crystal	case	functional	remark	surface stress σ$_s$ parallel to the 4.77 Å side of the cell (+ tensile, − compressive) [N/m]	surface stress component perpendicular to the 4.77 Å axis (positive in tension) [N/m]	magnitude of the shear component of the surface stress along the 4.77 Å axis [N/m]
free-standing α-PbO$_2$-type (Pbcn) GeO$_2$(110) slab with 5 cation layers	indexed with a = 4.3 Å, b = 5.3 Å, c = 4.8 Å, no adsorbates	r²SCAN+rVV10	not checked against measurements	-2.68	-2.24	0.00